First-principles data

1. La₂AuGe [P2₁/m]: HSE density of states within about 0.4 eV of the Fermi level 0.774 states/eV per atom
2. Ca₂RhAgN [P4/mmm], neutral V_Ag center, supercell of 30 atoms: r²SCAN density of states within about 0.4 eV of the Fermi level 0.378 states/eV per atom
3. Hf₃Zr₃AlBi₂ [P6̄2m], neutral Al on the Bi site, 27-atom simulation cell: r²SCAN density of states within about 0.4 eV of the Fermi level 0.539 states/eV per atom
4. Ta₄AlS₈ [F-43m]: LDA density of states within about 0.4 eV of the Fermi level 0.414 states/eV per atom
5. yttrium tetraboride [P4/mbm], Ta_Y center, 1 out of 8: rev-vdW-DF2 density of states within about 0.4 eV of the Fermi level 0.133 states/eV per atom
6. V₄PS₈ [F-43m]: GGA-PBEsol density of states within about 0.4 eV of the Fermi level 0.652 states/eV per atom, spin polarisation near the Fermi level -1.02 %, largest spin moment on one atom 0.157 μB
7. La₄CoSb₂ [Cmmm]: r²SCAN density of states within about 0.4 eV of the Fermi level 0.628 states/eV per atom, highest zone-centre vibration of the computed cell 143.4 cm⁻¹
8. Cr₂InS₄ [I4₁/amd], vanadium dopant on a Cr site, 1 out of 8: r²SCAN+rVV10 density of states within about 0.4 eV of the Fermi level 0.322 states/eV per atom, spin polarisation near the Fermi level 72.91 %, net spin moment of the cell 26.11 μB, largest spin moment on one atom 3.217 μB
9. Sc3AlO [Pm-3m], neutral B interstitial, 40-atom cell: vdW-DF2 density of states within about 0.4 eV of the Fermi level 0.636 states/eV per atom
10. AgBiF₅ [C2/c]: WC density of states within about 0.4 eV of the Fermi level 0.251 states/eV per atom
11. La₂NiCuSi₄ [C2], Al_Si center (site 4 of 4), 1 out of 16: r²SCAN density of states within about 0.4 eV of the Fermi level 0.322 states/eV per atom
12. Pt₂AuSn₄ [R-3m], Ga_Sn center (6-fold site), 1 out of 16: r²SCAN density of states within about 0.4 eV of the Fermi level 0.327 states/eV per atom
13. MgLaRu2Ge2 [P4mm], neutral Ge-on-Ru antisite, 24-atom cell: r²SCAN+SOC density of states within about 0.4 eV of the Fermi level 0.445 states/eV per atom
14. Ra₂YOsO₆ [Fm-3m]: GGA-PBEsol (remark: not the ground state; doubtful: the moment doesn't fit the electron count, so bands are partly filled on this k-mesh) density of states within about 0.4 eV of the Fermi level 0.292 states/eV per atom, spin polarisation near the Fermi level 38.46 %, largest spin moment on one atom 1.372 μB
15. tripotassium nitride [P6₃/mcm], O_N center, 1 out of 6: vdW-DF-C09 density of states within about 0.4 eV of the Fermi level 0.702 states/eV per atom
16. Ti₆Sn₂O [P-3m1], neutral Oᵢ center, supercell of 27 atoms: GGA-PBEsol density of states within about 0.4 eV of the Fermi level 0.868 states/eV per atom
17. Ta₄V₃C₇ [R-3m], P_C center (site 4 of 4), 14.3% P doping: GGA-PBEsol density of states within about 0.4 eV of the Fermi level 0.496 states/eV per atom
18. Sc2ZrPd [P4/mmm], neutral Pd-on-Zr antisite, 32-atom cell: GGA-PBEsol density of states within about 0.4 eV of the Fermi level 1.020 states/eV per atom
19. Fe4IrCoSi2 [P-4m2]: GGA-PBEsol (remark: doubtful: the average over energy may be far from the value at the Fermi level itself, and can even change the other way) density of states within about 0.4 eV of the Fermi level 0.604 states/eV per atom, spin polarisation near the Fermi level -14.50 %
20. half-Heusler YbPtSb, neutral Yb_Pt center, supercell of 24 atoms: r²SCAN (remark: doubtful) density of states within about 0.4 eV of the Fermi level 5.340 states/eV per atom
21. HfAg₃ [P4/nmm]: r²SCAN density of states within about 0.4 eV of the Fermi level 0.329 states/eV per atom
22. Ta2W3C5 [Cm]: GGA-PBEsol density of states within about 0.4 eV of the Fermi level 0.494 states/eV per atom
23. Sc4GeAsTe2 [P2/m], neutral Ge vacancy, 32-atom cell: WC density of states within about 0.4 eV of the Fermi level 0.449 states/eV per atom
24. YSc₄O [Cmcm], In_Y center, 1 out of 4: BEEF-vdW density of states within about 0.4 eV of the Fermi level 1.149 states/eV per atom
25. CrGaAl2 [I4/mmm], Co substituting for Cr, 1 in 8: HSE density of states within about 0.4 eV of the Fermi level 0.245 states/eV per atom, spin polarisation near the Fermi level 1.29 %, net spin moment of the cell 1.5 μB, largest spin moment on one atom 3.443 μB
26. YPdAs₂ [C2/m]: v2-sregTM density of states within about 0.4 eV of the Fermi level 0.630 states/eV per atom
27. Ca₃Ag₂Al₇ [R-3m], neutral V_Ca center (16-fold site), supercell of 48 atoms: r²SCAN density of states within about 0.4 eV of the Fermi level 0.376 states/eV per atom
28. NbNi2Al5 [C2/m]: GGA-PBEsol density of states within about 0.4 eV of the Fermi level 0.328 states/eV per atom
29. W₃VS₇Te [P3m1], neutral Te_S center (site 2 of 7), supercell of 36 atoms: rVV10 density of states within about 0.4 eV of the Fermi level 0.195 states/eV per atom, spin polarisation near the Fermi level -23.47 %, net spin moment of the cell 2.866 μB, largest spin moment on one atom 0.730 μB
30. Sr2Ti2O5 [P4/mmm], neutral Ti vacancy, 36-atom cell: r²SCAN+rVV10 density of states within about 0.4 eV of the Fermi level 0.308 states/eV per atom
31. La₂Pd₂Bi [P4/mbm], neutral V_Bi center, supercell of 30 atoms: r²SCAN density of states within about 0.4 eV of the Fermi level 0.575 states/eV per atom
32. Y₅Pd₄In [P4/mmm], Ca_Y center (14-fold site), 1 out of 20: HSE density of states within about 0.4 eV of the Fermi level 0.499 states/eV per atom